oxidation by aqueous H2SO5 of the Si-Si bond at a (100)-like SiHF-Si edge site of the H-terminated Si10 cage model of silicon, 3 further explicit waters, etchant at 1 mol/L, its parts already together, multistep oxidation / PBE0-D3(BJ)/SMD//B3LYP-D4 (remark: this method missed its lab check; the change with temperature is unreliable) / log10 of the Eyring rate per bond in s⁻¹ (80 °C, 1 mol/L of preassociated etchant) -2.0 / log10 of the Eyring rate per bond in s⁻¹ (130 °C, 1 mol/L of preassociated etchant) -1.4
single manganese atom on the (111) face of gold / r2SCAN+rVV10 / distance to the nearest Au atom (at the easiest hop's saddle) 2.52 Å / height above the clean surface's outermost atom (at the easiest hop's saddle) 1.84 Å / Bader charge (at the easiest hop's saddle) 0.87 e / magnitude of its Hirshfeld spin moment (at the easiest hop's saddle) 4.83 μB
the product complex of the gas-phase protolysis Pt(OH)F5 + H2O → Pt(OH)2F4 + HF, triplet / ωB97X-D3(BJ) / H-F distance (bond that the reaction forms) 0.97 Å / H-F Mayer bond order (bond that the reaction forms) 0.83
initially bare Si(100), with buckled dimers (p(2×2)), after adding 10.2 Cl per nm², one impact of a neutral 15 eV Ar atom, incident along the normal, aimed at a point 0.1 Å from the highest Si atom, on a line that passes 1.85 Å from Cl 1.0 Å above the top and 0.10 Å from Si at the top, slab at 0 K / r2SCAN molecular dynamics (remark: one trajectory, not a mean) / greatest depth of the Ar (below the host's highest atom, negative above it) -1.57 Å / closest approach of the projectile to any Cl atom 2.25 Å / closest approach of the projectile to any Si atom 1.79 Å / greatest recoil energy of any of the slab's Si atoms 2.49 eV / greatest recoil energy of any of the slab's Cl atoms 2.27 eV